Calculated properties

| formula | system | theory | remark | result |
|---|---|---|---|---|
| a-SiO2 (4.1 F/nm²) | etch step (*O)2SiF2 + HCl(g) → (*O)SiClF2 + *OH (HCl breaking the Si-O back bond; once the site has reacted with 1 HF), fourfold-coordinated Si, initially 1.56/1.57 Å from its F neighbors and 1.60/1.60 Å from its O neighbors, 1.60 Å bond dissociates, 1.45 nm² simulation cell | HSE06-D3(BJ)//r2SCAN+rVV10 with a CCSD(T) cluster correction | not checked against measurements; one patch of a glass that a learned potential made; one site of one small amorphous model; the surface is metastable, as it has a lower form | adsorption energy ΔE_ads of the unreacted species (more negative = more strongly bound) -0.25 eV; E_rxn (product minus isolated reactants) 0.26 eV |
| Ge(111):H with one H bonded to each outermost Ge | reaction Ge-H* + AlMe3 → Ge-AlMe2* + CH4 (ligand exchange on a hydrogen-ended surface), cell cross-section 1.25 nm² parallel to the surface | r2SCAN+rVV10 | not checked against measurements | E_ads of the unreacted molecule (negative = bound) -0.45 eV; E_rxn (separated products vs. separated reactants) -0.91 eV; reaction energy to the adsorbed product state, referenced to the separated reactants, before desorption -1.10 eV; desorption energy of the gas-phase product 0.19 eV |
| Si(111) covered by 1 ML H (one per top Si atom) | etch step (*Si)2SiI2 + I(g) → (*Si)SiI3 + *Si• (I• breaking the Si-Si back bond; once the site has reacted with 1 HI), simulation cell with a 1.15 nm² cross-section parallel to the surface | rev-vdW-DF2//r2SCAN+rVV10 | not checked against measurements; without the halogen atom's spin-orbit coupling | adsorption energy E_ads prior to reaction, with negative values for exothermic adsorption -0.70 eV |